Calculations on substitutional aluminum on the germanium site (Al_{Ge}) in Hf3Ge (space group P1) (substitution level 1/8) with PET-MAD-S 1.6 (machine-learned potential) yield a substitution energy of 1.32 eV.
Calculations on substitutional phosphorus on the germanium site (P_{Ge}) (site 3 of 3) in ordered Ge0.625Si0.375 (space group P-4m2) (substitution level 1/20) with HSE (remark: doubtful: it includes the strain energy of another functional's geometry) yield a substitution energy of 0.78 eV.
With GGA-PBEsol, we obtain for substitutional indium on the scandium site (In_{Sc}) (site 2 of 3) in Sc3Se2 (space group Pnma) (substitution level 1/24) a substitution energy of 1.60 eV.
With HSE, we obtain for substitutional rhodium on the zinc site (Rh_{Zn}) in ZnGa2O4 spinel (substitution level 1/4) (remark: doubtful: it includes the strain energy of another functional's geometry) a substitution energy of 3.53 eV.
Calculations on substitutional yttrium on the lanthanum site (Y_{La}) in LaScB2O6 (space group R-3) (substitution level 1/4) with r²SCAN+D3(BJ)-ATM yield a substitution energy of 0.00 eV.
Calculations on substitutional rhenium on the niobium site (Re_{Nb}) in WNbS4 (space group P-6m2) (substitution level 1/4) with r²SCAN (remark: doubtful: it includes the strain energy of another functional's geometry) yield a substitution energy of 0.67 eV.
Calculations on substitutional cadmium on the magnesium site (Cd_{Mg}) in MgHfNiZn (space group F-43m) (substitution level 1/8) with optB86b-vdW (remark: doubtful: it includes the strain energy of another functional's geometry) yield a substitution energy of 0.25 eV.
Calculations on substitutional palladium on the germanium site (Pd_{Ge}) in thortveitite-type Sc2Ge2O7 (substitution level 1/6) with r²SCAN (remark: doubtful: two programs disagree under PBEsol) yield a substitution energy of 6.13 eV.
With HSE, we obtain for substitutional fluorine on the nitrogen site (F_{N}) (next to 3 Mo and 3 V) in TiVMo2N4 (space group P-6m2) (substitution level 1/16) (remark: doubtful: it includes the strain energy of another functional's geometry) a substitution energy of 0.31 eV.
With PET-OMat-S (machine-learned potential), we obtain for substitutional bismuth on the lead site (Bi_{Pb}) (site 1 of 2) in NaScPb2O6 (space group R3) (substitution level 1/6) a substitution energy of -0.46 eV.
With HSE, we obtain for substitutional tin on the indium site (Sn_{In}) in Bi3InSe6 (space group Cmc21) (substitution level 1/4) a substitution energy of 1.09 eV.
With r²SCAN, we obtain for Pt substituting for Cd in Cd2SnO4 (space group Pbam) (1 in 8) a substitution energy of 2.50 eV.
With HSE, we obtain for substitutional strontium on the calcium site (Sr_{Ca}) in Ca2RhPt3Si4 (space group C222) (substitution level 1/6) a substitution energy of 0.35 eV.
With GGA-PBEsol, we obtain for substitutional iridium on the platinum site (Ir_{Pt}) in Pt2Al (space group Fm-3m) (substitution level 1/16) a substitution energy of 1.11 eV.
Calculations on substitutional lanthanum on the barium site (La_{Ba}) in Ba6IrPt2 (space group R-3) (substitution level 1/24) with GGA-PBEsol yield a substitution energy of -0.44 eV.
With PET-MAD-S 1.6 (machine-learned potential), we obtain for substitutional arsenic on the selenium site (As_{Se}) in Cu2HgSnSeTe3 (space group Cm) (substitution level 1/4) a substitution energy of 0.78 eV.